Q: What does r2SCAN meta-GGA give for an O vacancy near the interface of amorphous Al2O3 on bixbyite In2O3(001) (7.3 Å into the bixbyite In2O3 from interface 1, total charge 0, reaction: the O vacancy + H2 → 2 H on its cations) (remark: one path at one site in one model; an end point may not be fully relaxed; may include a change elsewhere in the stack; only H's modes are counted; not checked against measurements)?
A: The zero-point correction to the forward barrier (with hydrogen) is -0.141 eV, the zero-point correction to the forward barrier (with deuterium) is -0.100 eV, the zero-point correction to the reverse barrier (with hydrogen) is -0.079 eV, the zero-point correction to the reverse barrier (with deuterium) is -0.056 eV, the zero-point correction to the reaction energy (with hydrogen) is -0.062 eV and the zero-point correction to the reaction energy (with deuterium) is -0.044 eV.

Q: What does HSE06 on r2SCAN geometries give for an O atom (bonded to 3 In and 1 Ga; 3.64 Å from the defect) at interstitial H (charge +1; as a hydroxyl; nearest metals Ga at 2.3 Å, In at 2.8 Å, In at 2.9 Å, In at 3.2 Å and In at 3.3 Å) in low-density non-crystalline InGaZnO4 (mass density 5.53 g/cm³) (remark: such values missed their lab check; a learned potential made the glass)?
A: The quadrupole coupling C_Q of ¹⁷O is -2.35 MHz.

Task: estimate the transition-state theory on HSE06-D3(BJ)//r2SCAN+rVV10 result for the reaction OH* + Hacac → acac* + H2O (Hacac = acetylacetone (enol)) on amorphous HfO2 with 6.7 OH/nm² (surface cell area 1.19 nm², p = 10 Pa) (remark: r2SCAN+rVV10 missed its lab check on sticking probabilities; one patch of a glass that a learned potential made).
Answer: log10 of the net rate per site in s⁻¹, ignoring competing reactions (150 °C) 4.4, log10 of the net rate per site in s⁻¹, ignoring competing reactions (250 °C) 4.4, log10 of the net rate per site in s⁻¹, ignoring competing reactions (350 °C) 4.3 and log10 of the net rate per site in s⁻¹, ignoring competing reactions (450 °C) 4.3

Q: What does rev-vdW-DF2 give for loss of one Br atom from adsorbed SiBrCH3 to the surface, forming SiCH3* and Br*, on Si-terminated TiSi2 (C54) (111)?
A: The Si-Br distance in the transition state (breaking bond) is 3.38 Å, the magnitude of the transition state's imaginary frequency (rigid slab) is 12 cm-1, the net Bader charge on the adsorbate in the transition state is -0.55 e and the zero-point correction to the forward barrier is -0.02 eV.

Q: What does scalar-relativistic PBE0 give for the O–Cr pair (neutral atoms, isolated) (lowest state found, impact parameter b = 0, vs. E_cm) (remark: not checked against measurements)?
A: The distance of closest approach (at 1000 eV) is 0.3686 Å and the distance of closest approach (at 3000 eV) is 0.2284 Å.

Task: estimate the r2SCAN-D4//ωB97X-D3(BJ) result for gaseous BMe(AsH3) (name: (arsine)(methyl)boron) (remark: a ground state's spin is unsure).
Answer: electronic energy of the triplet relative to the singlet -0.18 eV

Q: What does B2GP-PLYP-D3(BJ)//ωB97X-D3(BJ) give for the gas-phase ion-pair formation e⁻ + Hf(NHMe)(OMe)3 → Hf(NHMe)(OMe)2⁺ + OCH3⁻ + e⁻ (remark: not checked against measurements)?
A: The thermochemical threshold energy at 0 K is 9.38 eV.

Q: What does r2SCAN+rVV10 give for P21/c monoclinic ZrO2 with 3.12% La and 3.12% Ga cation-site substitution and 1.56% compensating O-site vacancies (unstressed, disorder represented by a single Zr30LaGaO63 quasirandom cell) (remark: not checked against measurements)?
A: The shortest edge of the pseudocubic cell is 5.137 Å, the middle edge of the pseudocubic cell is 5.220 Å and the longest edge of the pseudocubic cell is 5.314 Å.

Q: What does ωB97M-V//ωB97X-D3(BJ) give for gaseous Mo(OMe) (name: methoxomolybdenum)?
A: The Mo 5s share of the orbital emptied by vertical ionization is 61 %, the Mo 4d share of the orbital emptied by vertical ionization is 26 %, the O 2p share of the orbital emptied by vertical ionization is 6 %, the share of the orbital emptied by vertical ionization that lies outside the free atoms' occupied shells is 7 % and the root-mean-square radius of the orbital emptied by vertical ionization is 1.8 Å.

Q: What does HSE06 hybrid DFT give for interstitial oxygen in zinc-blende GeSi (F-43m) (remark: a further charge may be stable; a lower state may be missing; this method missed its lab check)?
A: The only stable charge is 0.00 e.

Q: What does ωB97X-D3(BJ) give for the metathesis reaction TaF5 + AlH(CH3)2 → TaHF4 + Al(CH3)2F in the gas phase?
A: The Ta-H distance (new bond in the first product) is 1.75 Å, the Ta-H Mayer bond order (new bond in the first product) is 0.98, the Hirshfeld charge on the Ta in the first product is 0.94 e, the Al-F distance (new bond in the second product) is 1.67 Å, the Al-F Mayer bond order (new bond in the second product) is 1.06 and the Hirshfeld charge on the Al in the second product is 0.65 e.

Task: estimate the r2SCAN-D4/SMD//B3LYP-D4 result for the aqueous cleavage of the Si-N bond of SiF3-N(SiH3)2 (a cluster model of silicon nitride) by HO2⁻ (keeping its O-O bond) (3 further explicit waters, etchant at 1 mol/L, associative path) (remark: this method missed its lab check).
Answer: Gibbs energy of the fourth transition state relative to the separated reactants (Si-N breaks, 25 °C) -45.8 kJ/mol and Gibbs energy of the product complex relative to the separated reactants (25 °C) -82.3 kJ/mol

Task: estimate the RPBE//rev-vdW-DF2 result for the conversion of adsorbed CCHC(C)CHO and adsorbed oxygen into adsorbed CCHC(C)CO and adsorbed OH on Ru(10-11).
Answer: activation barrier from the separately adsorbed reactants 1.76 eV

Task: estimate the DD-PBE0 result for substitutional F on the O site in amorphous In-Ga-O (In:Ga = 2:1) (E_F at CBM, vs. ½F2 and ½O2, original O-site coordination: 1 Ga (1.90 Å) + 2 In (2.03, 2.18 Å)) (remark: a learned potential made the glass; not checked against measurements; one site in one model).
Answer: formation energy (charge +1) -1.08 eV

Task: estimate the r2SCAN-D4//PBE0-D3(BJ) result for the gas-phase reaction Al(acac)3 + HF → AlF(acac)2 + Hacac (acac: acetylacetonato) (remark: not checked against measurements).
Answer: reaction enthalpy at 298 K 16.6 kJ/mol

Task: estimate the r2SCAN meta-GGA result for carbon substituting for zinc in cubic zinc selenide.
Answer: unpaired electrons (charge +2) 0.0, unpaired electrons (charge +1) 1, unpaired electrons (charge 0) 0.0, unpaired electrons (charge -1) 1, unpaired electrons (charge -2) 0.0 and unpaired electrons (charge -3) 1

Task: estimate the ωB97M-V//PBE0-D3(BJ) result for the gas-phase reaction WO2(OtBu)2 → WO2(OtBu) + OtBu (remark: not checked against measurements).
Answer: bond dissociation enthalpy at 298 K 453.5 kJ/mol, Gibbs energy of reaction at 298 K and 1 bar 390 kJ/mol, Gibbs energy of reaction at 500 K and 1 bar 346 kJ/mol and Gibbs energy of reaction at 700 K and 1 bar 302 kJ/mol

Q: What does r2SCAN meta-GGA give for a Zn atom (neighbours O at 1.92, 1.97, 1.99 and 2.03 Å; H at 2.02 Å; nearest metal Zn at 2.94 Å; 2.02 Å from the defect) at interstitial H (charge 0; as H on metal; nearest metals Zn at 1.8 Å, Zn at 2.0 Å, In at 2.4 Å, Zn at 2.6 Å and In at 3.0 Å) in amorphous mixed oxide of indium, gallium and zinc in the atomic proportions 1:1:4 (remark: a learned potential made the glass; the structure isn't a minimum in HSE06; the isotropic part lacks core polarization; this form is never the stable one in HSE06)?
A: The isotropic ⁶⁷Zn hyperfine coupling is -23.5 MHz, the principal ⁶⁷Zn hyperfine value (smallest in size) is -14.7 MHz, the principal ⁶⁷Zn hyperfine value (middle in size) is -26.6 MHz and the principal ⁶⁷Zn hyperfine value (largest in size) is -29.1 MHz.

Q: What does PBEsol (partly with r2SCAN force constants) + T-matrix and Boltzmann transport give for P on O's site in alpha-Ga2O3 (R-3c) (charge -1, no free-carrier scattering, 1e20 defects/cm³) (remark: the same calculation in r2SCAN missed its lab check on dopants that give free carriers)?
A: The mean phonon-defect scattering rate from the mass change alone (1.5 THz) is 0.012 ns⁻¹, the mean phonon-defect scattering rate from the mass change alone (2 THz) is 0.036 ns⁻¹, the mean phonon-defect scattering rate from the mass change alone (3 THz) is 0.18 ns⁻¹, the mean phonon-defect scattering rate from the mass change alone (4 THz) is 0.37 ns⁻¹, the mean phonon-defect scattering rate from the mass change alone (6 THz) is 0.46 ns⁻¹ and the mean phonon-defect scattering rate from the mass change alone (8 THz) is 12 ns⁻¹.

Q: What does ωB97M-V//ωB97X-D3(BJ) give for the gas-phase dissociation GaH(NH2)⁺ → Ga(NH2)⁺ + H (remark: not checked against measurements)?
A: The dissociation energy at 0 K is 3.00 eV.

Task: estimate the r2SCAN+rVV10 result for the reaction GeH4(g) + H* → GeH3* + H2(g) (exchange with a surface group; the molecule's Ge atom gives one of its own H atoms to the leaving group, and takes the surface's) at a surface Si atom on H-covered Si(111) (1.15 nm² cell) (remark: not checked against measurements).
Answer: adsorption energy before reaction (negative if bound) -0.12 eV, reaction energy (from the separated reactants to the separated products) -0.32 eV, reaction energy (from the separated reactants to the adsorbed products, before desorption) -0.34 eV and desorption energy of the gaseous product 0.02 eV

Task: estimate the rev-vdW-DF2 result for Rh(C2H4)* dissociation to Rh* + C2H4* over Al/Rh-terminated RhAl(110) (remark: this method missed its lab check).
Answer: activation barrier from the adsorbed reactant 0.63 eV

Q: What does ωB97M-V/SMD//B3LYP-D4 give for the aqueous cleavage of the Si-N bond of Si(NH2)2-NH in the ring Si(NH2)2NH(SiH2NH)2 (a cluster model of silicon nitride) by HF with H3O⁺ (3 further explicit waters, etchant at 1 mol/L, its parts already together, associative path) (remark: this method missed its lab check)?
A: The Gibbs energy of the reactant complex relative to the separated reactants (25 °C) is -28.0 kJ/mol, the Gibbs energy of the first transition state relative to the separated reactants (Si-F forms, 25 °C) is -18.2 kJ/mol, the Gibbs energy of the first intermediate relative to the separated reactants (adduct, 25 °C) is -86.4 kJ/mol, the Gibbs energy of the second transition state relative to the separated reactants (Si-O forms, 25 °C) is -71.2 kJ/mol, the Gibbs energy of the second intermediate relative to the separated reactants (adduct, 25 °C) is -86.8 kJ/mol and the Gibbs energy of the third transition state relative to the separated reactants (2 H transfers, 25 °C) is -62.4 kJ/mol.

Task: estimate the ωB97M-V//ωB97X-D3(BJ) result for the gas-phase dissociative ionization e⁻ + SbOF3 → SbOF2 + F⁺ + 2 e⁻ (remark: not checked against measurements; unsure, as CCSD(T) disagrees).
Answer: thermochemical threshold energy at 0 K 20.97 eV